Calculated properties

Q: What does r²SCAN+rVV10 give for one He atom on free-standing monolayer 1H-WS2 with a vacancy of one W and three of its S neighbours (cut from the upper face) (at the transition state for passing through) (remark: the defect has reconstructed, with an atom moved to another site)?
A: The largest harmonic wavenumber from the guest-only partial Hessian (sheet frozen) is 702 1/cm, the harmonic frequency of the adsorbate's 2nd highest mode (frozen substrate) is 493 1/cm and the ν‡ along the reaction coordinate (sheet held fixed) is 286 1/cm.

Q: What does r²SCAN+rVV10 give for one H atom on free-standing graphene with a six-atom hole (one ring) whose 6 rim atoms each carry one H (where it lands)?
A: The largest harmonic wavenumber from the guest-only partial Hessian (sheet frozen) is 2837 1/cm, the harmonic frequency of the adsorbate's 2nd highest mode (frozen substrate) is 1194 1/cm and the 3rd highest harmonic wavenumber of the guest with the sheet frozen is 1108 1/cm.